Q: What does r2SCAN meta-GGA give for WNi<sub>3</sub>Pt<sub>4</sub> (I4/mmm)?
A: The average Bader volume per W atom is 12.4 Å3, the average Bader volume per Ni atom is 10.4 Å3 and the average Bader volume per Pt atom is 16.4 Å3.

Task: estimate the r2SCAN meta-GGA result for MgPt4Zn2Ge (P4/mmm).
Answer: G 63.9 GPa, Young's modulus 171 GPa, lateral contraction ratio ν 0.34, ρ 14.2 g cm⁻³, bulk modulus (K) 178 GPa and universal elastic anisotropy index 0.46